Simulation summary

We ran RPBE//rev-vdW-DF2 on the migration of the cyclic ligand from Rh(cyclo[CCHCHCHCH])* onto the Al/Rh-terminated RhAl(110) surface, leaving a bare Rh adatom (remark: the saddle has no imaginary mode on a rigid slab) and found that its intrinsic activation energy of the surface step, from the adsorbed reactant is 0.72 eV.

When Ce-doped m-HfO₂ (P21/c, 12.5% of cation sites) with layer-by-layer dopant filling of adjacent cation planes normal to the polar phase's c axis (stress-free, Hf28Ce4O64 cell) is calculated with r²SCAN+rVV10, the CN_eff(Ce) is 6.7, the mean bond length around Ce is 2.255 angstrom, the CN_eff(Hf) is 6.7, the mean bond length around Hf is 2.132 angstrom, the CN_eff(O) is 3.4 and the mean bond length around O is 2.145 angstrom.